Calculated properties

Compound & Symmetry & Case & experiment & Theory & Remark & Enthalpy of formation [eV atom⁻¹] \\
\hline
Hf2CTa & Imm2 & - & - & LDA & doubtful: it includes the strain energy of another functional's geometry & -0.11 \\
HfSnO4 & P21/m & - & - & PBE & - & -2.52 \\
scandium indium aluminum oxide ScIn$_2$AlO$_6$ & P-6m2, #187 & - & - & MACE-MPA-0 (machine-learned potential) & - & -2.53 \\
fluorite HfO$_2$ & - & - & HfO2 (hafnia): formation enthalpy = -1113 kJ/mol, or -3.8457 eV/atom (298.15 K) & PBE & doubtful: it includes the strain energy of another functional's geometry & -3.37 \\
Cs$_2$MnI$_6$O$_{18}$ & R-3, #148 & - & - & PBE+U & - & -1.14 \\
TiSn$_2$GeO$_8$ & Cmm2, #35 & - & - & LDA & - & -2.34 \\
Ir2GaSb & P-6m2 & - & - & PBEsol & - & -0.22 \\
vanadium ruthenium nickel silicide VRu$_2$NiSi$_4$ & Pm, #6 & - & - & r2SCAN & doubtful: it includes the strain energy of another functional's geometry & -0.47 \\
WNi & P4/mmm & - & - & PBE & - & 0.07 \\
Pb$_4$SSe$_3$ & P-6m2, #187 & - & - & SCAN & - & -0.45 \\
niobium tungsten oxide NbWO$_4$ & P-6m2, #187 & - & - & r2SCAN & doubtful: it includes the strain energy of another functional's geometry & -2.14 \\
WMo2 & Fmmm & - & - & LDA & doubtful: it includes the strain energy of another functional's geometry & 0.00 \\
WVO4 & I-4m2 & started as I-4m2 & - & LAK & doubtful: it includes the strain energy of another functional's geometry & -2.45 \\
cobalt palladium silicide Co$_3$PdSi$_4$ & R3, #146 & - & - & MACE-MPA-0 (machine-learned potential) & - & -0.51 \\
gold silver antimonide Au$_2$AgSb & P-6m2, #187 & - & - & PBE & doubtful: it includes the strain energy of another functional's geometry & 0.06 \\
PbCaHfSnO$_6$ & F-43m, #216 & - & - & MACE-MPA-0+D3(BJ) (machine-learned potential) & - & -2.57 \\